Simulation summary

Task: estimate the DFT (r2SCAN) result for monoclinic Br4O3Tc2 (space group C2/m).
Answer: mean spins with what they induce (Tc) 1.34 μB

Task: estimate the DFT (r2SCAN) result for Sr6CrN5 (space group P63/mcm) (remark: With all its spins parallel, the crystal lies 158 meV per spin above this order in r2SCAN, which is far more than in the model. So its spins don't follow the model, and none of these values can be relied on).
Answer: mean spins with what they induce (Cr) 1.01 μB